Crystal; Symmetry; System; Theory; Remark; Result
3C-SiC; F-43m; interstitial Zr, in the lowest form on its migration path; r2SCAN meta-GGA; "a rival form or path lies close; not checked against measurements"; "minimum principal component of the elastic dipole tensor, charge state +2, Fermi level at the valence band maximum (positive for expansion) 21.7 eV; elastic dipole tensor, middle principal component, q = +2, E_F at VBM, positive if the defect expands the lattice 26.8 eV; highest elastic dipole principal value for the defect with charge +2, Fermi level at the top of the valence band (expansion positive) 33.8 eV"
β-Ga2O3; -; complex formed by Ga-site Ca and Ga-site Sn, charge-state-specific ground-state geometry; HSEsol; "the supercell may bias an open shell's anisotropy; not checked against measurements"; "minimum principal component of the elastic dipole tensor, charge state +1, Fermi level at the valence band maximum (positive for expansion) 13.7 eV; elastic dipole tensor, middle principal component, q = +1, E_F at VBM, positive if the defect expands the lattice 19.2 eV; highest elastic dipole principal value for the defect with charge +1, Fermi level at the top of the valence band (expansion positive) 24.3 eV"
monoclinic HfO2; P21/c; complex formed by Hf-site Al and Hf-site Nb, charge-state-specific ground-state geometry; r2SCAN meta-GGA; "the supercell may bias an open shell's anisotropy; not checked against measurements"; "minimum principal component of the elastic dipole tensor, charge state -1, Fermi level at the valence band maximum (positive for expansion) -19.5 eV; elastic dipole tensor, middle principal component, q = -1, E_F at VBM, positive if the defect expands the lattice -4.3 eV; highest elastic dipole principal value for the defect with charge -1, Fermi level at the top of the valence band (expansion positive) -1.6 eV"
theta-Al2O3; -; La at an interstitial site, at the global minimum of its migration energy profile; HSE06 hybrid DFT; "a rival form or path lies close; not checked against measurements"; "minimum principal component of the elastic dipole tensor, charge state +3, Fermi level at the valence band maximum (positive for expansion) 26.1 eV; elastic dipole tensor, middle principal component, q = +3, E_F at VBM, positive if the defect expands the lattice 31.5 eV; highest elastic dipole principal value for the defect with charge +3, Fermi level at the top of the valence band (expansion positive) 45.7 eV"
wurtzite AlN; -; complex formed by N-site S and Al-site Zr, charge-state-specific ground-state geometry; DD-r²SCAN; not checked against measurements; "minimum principal component of the elastic dipole tensor, charge state -1, Fermi level at the valence band maximum (positive for expansion) 26.3 eV; elastic dipole tensor, middle principal component, q = -1, E_F at VBM, positive if the defect expands the lattice 34.9 eV; highest elastic dipole principal value for the defect with charge -1, Fermi level at the top of the valence band (expansion positive) 36.9 eV"
wurtzite GaN; P63mc; complex formed by Ga-site Sc and a vacancy on the N sublattice, charge-state-specific ground-state geometry; r2SCAN meta-GGA; "the spin is unsure; not checked against measurements"; "minimum principal component of the elastic dipole tensor, charge state -1, Fermi level at the valence band maximum (positive for expansion) -0.3 eV; elastic dipole tensor, middle principal component, q = -1, E_F at VBM, positive if the defect expands the lattice 4.7 eV; highest elastic dipole principal value for the defect with charge -1, Fermi level at the top of the valence band (expansion positive) 7.6 eV"
ordered Hf0.5Zr0.5O2; Pc; complex formed by O-site C and Hf-site La, ordered phase of the alloy, minimum-energy defect configuration at each q; HSE06 hybrid DFT; not checked against measurements; "minimum principal component of the elastic dipole tensor, charge state +1, Fermi level at the valence band maximum (positive for expansion) 11.5 eV; elastic dipole tensor, middle principal component, q = +1, E_F at VBM, positive if the defect expands the lattice 19.3 eV; highest elastic dipole principal value for the defect with charge +1, Fermi level at the top of the valence band (expansion positive) 37.1 eV"
rutile SnO2; -; Sn-site Bi, charge-state-specific ground-state geometry; HSE06 hybrid DFT; "the supercell may bias an open shell's anisotropy; not checked against measurements"; "algebraically smallest eigenvalue of P_ij, the elastic dipole tensor, in the 0 charge state (positive if the crystal expands) 9.8 eV; intermediate eigenvalue of the elastic dipole tensor in charge state 0 (positive for lattice expansion) 11.8 eV; maximum eigenvalue of the elastic dipole tensor P_ij for q = 0 (positive = expansive) 15.2 eV"